Computed values

Tricarbonyl(trimethylenemethane)ruthenium adsorbed on adsorbate-free amorphous HfO2 (1.19 nm² cell) was studied in optB88-vdW//r²SCAN+rVV10 (remark: not checked against measurements; one patch of a glass that a learned potential made; the adsorbed molecule has a nearly broken bond), where its molecular adsorption energy (negative if bound) equals -1.11 eV. Within r²SCAN+rVV10, methoxo(methyl)bis(methylcyclopentadienyl)hafnium adsorbed on (0001) surface of ruthenium with all fcc hollow sites occupied by hydrogen atoms (1.01 nm² cell) (remark: not checked against measurements; crowded by its periodic images) is found to have a molecular adsorption energy (negative if bound) of -0.91 eV. Within HSE06-D3(BJ)//r²SCAN+rVV10, MoOCl4 adsorbed on NH2/H-terminated Si(100)-(2×1) (one of each per dimer, all NH2 on the same side of the dimer row) (1.18 nm² cell) (remark: not checked against measurements; an electron probably moves on adsorption) is found to have a molecular adsorption energy (negative if bound) of -1.72 eV. Within rev-vdW-DF2//r²SCAN+rVV10, bis(ethylcyclopentadienyl)ruthenium adsorbed on a full inhibitor layer of butanoic acid (bound by nPrCOOH → C4H7O2* + ½ H2; 6.1 per nm²), less one molecule per cell, on bare Cu(111) (1.48 nm² cell) (remark: not checked against measurements; the inhibitors move aside, over an unknown barrier) is found to have a molecular adsorption energy (negative if bound) of -0.47 eV.